First-principles data

r²SCAN+rVV10 run on O2 adsorbate on a bare m-HfO2(-111) slab, molecular adsorption, coverage 0.76 nm⁻² (remark: not checked against measurements) finished: E_ad (negative values indicate attraction to the surface) = -0.30 eV
rev-vdW-DF2 run on AlHI2 adsorbed on Al/Co-terminated CoAl(110) (remark: this method missed its lab check; an adsorbate has partly split; some starts fell apart, so it may be short-lived) finished: adsorption energy, with more negative values meaning stronger binding = -3.48 eV, formation energy, ΔE_form, using solid Al, HI gas and H2 gas as references = -4.90 eV
HSE06-D3//r²SCAN+rVV10 run on Hf(NEtMe)4 adsorbed on bare β-Ga2O3(010), coverage 0.49 per nm², intact (remark: not checked against measurements; partly dissociated, with a bond stretched by over 18%; the surface is metastable, as it has a lower form; a bond of the surface opens) finished: E_ad (negative values indicate attraction to the surface) = -5.23 eV
ωB97M-V//r²SCAN+rVV10 run on W(CO)6/Cu2O(111), clean surface, molecular adsorption, coverage 0.81 nm⁻² (remark: not checked against measurements; the surface is metastable, as it has a lower form; a bond of the surface opens) finished: E_ad (negative values indicate attraction to the surface) = -1.34 eV
RPBE-D3//r²SCAN+rVV10 run on GaEt3 adsorbed on 4H-SiC(0001), with one OH on each top Si atom, molecular adsorption, coverage 1.02 nm⁻² (remark: not checked against measurements; an idealized termination) finished: E_ad (negative values indicate attraction to the surface) = -0.69 eV
RPBE//rev-vdW-DF2 run on CH3CHCH2 adspecies on the Si-terminated (011) surface of PtSi (cell axes b < a < c) (remark: the same calculation in rev-vdW-DF2 missed its lab check) finished: adsorption energy, with more negative values meaning stronger binding = -1.10 eV, ΔE_form (ref. CH4(g) and H2(g)) = 1.94 eV
RPBE//rev-vdW-DF2 run on Ti(CH3CH(CH3)O)4 adsorbed on Al-terminated γ-TiAl(110) (remark: the same calculation in rev-vdW-DF2 missed its lab check) finished: adsorption energy, with more negative values meaning stronger binding = -0.54 eV, formation energy ΔE_f with respect to solid titanium and gaseous CH4, H2O and H2 = 6.23 eV
ωB97M-V//r²SCAN+rVV10 run on SiH4 adsorbed on bare anatase TiO2(101), coverage 0.86 per nm², intact (remark: not checked against measurements) finished: E_ad (negative values indicate attraction to the surface) = -0.35 eV
RPBE//rev-vdW-DF2 run on Ru(C6H6)(chd) adsorbed on Ru(0001) precovered with 10.1 H per nm², 1.59 nm² cell, chd: 1,3-cyclohexadiene (remark: the same calculation in rev-vdW-DF2 missed its lab check on clean surfaces; the search may have missed a lower arrangement of the layer) finished: adsorption energy, with more negative values meaning stronger binding = 0.57 eV, change in adsorption energy relative to the clean surface (positive = weaker binding) = 0.37 eV
rev-vdW-DF2//r²SCAN+rVV10 run on atomic Cl adsorbed on bare wurtzite ZnO(10-10), areal density of adsorbates: 0.75 nm⁻² (remark: not checked against measurements; a self-trapped state could be lower; the gap nearly closes, so it's sensitive to the cell and method) finished: E_ad (negative values indicate attraction to the surface) = -2.14 eV, E_ad referenced to 0.5 Cl2 = -0.72 eV
ωB97M-V//r²SCAN+rVV10 run on NF3 on the (0001) face of low-quartz SiO2 bearing 9.7 geminal silanol groups per nm², molecular adsorption, coverage 0.70 nm⁻² (remark: the same calculation in r2SCAN+rVV10 missed its lab check) finished: E_ad (negative values indicate attraction to the surface) = -0.20 eV
r²SCAN+rVV10 run on RuCp2 adsorbed on amorphous Al2O3 with 7.2 OH per nm², coverage 0.90 per nm², intact (remark: not checked against measurements; one small patch, and a learned potential made the glass; the surface is metastable, as it has a lower form) finished: E_ad (negative values indicate attraction to the surface) = -0.87 eV
rev-vdW-DF2 run on Si2H6 adsorbate on NiSi2(111), Si-terminated (remark: this method missed its lab check) finished: adsorption energy, with more negative values meaning stronger binding = -0.36 eV, ΔE_form (ref. SiH4(g) and H2(g)) = -0.25 eV
rev-vdW-DF2 run on SiF4* on NiSi(010) (Ni/Si termination, cell with b < a < c) (remark: this method missed its lab check) finished: adsorption energy, with more negative values meaning stronger binding = -0.20 eV, formation energy taking HF(g), SiH4(g) and H2(g) as reference states = -5.35 eV
HSE06-D3//r²SCAN+rVV10 run on trimethyl(pyrrolidino)silane adsorbed on amorphous Si2N2O with 1.7 NH2, 3.4 OH and 3.4 NH per nm², molecular adsorption, coverage 0.85 nm⁻² (remark: not checked against measurements; one small patch, and a learned potential made the glass; the surface is metastable, as it has a lower form) finished: E_ad (negative values indicate attraction to the surface) = -1.00 eV
RPBE-D3//r²SCAN+rVV10 run on O adatom on clean β-Si3N4(0001), areal density of adsorbates: 0.67 nm⁻² (remark: not checked against measurements; the surface is metastable, as it has a lower form; a bond of the surface opens) finished: E_ad (negative values indicate attraction to the surface) = -4.16 eV, E_ad referenced to 0.5 O2 = -1.26 eV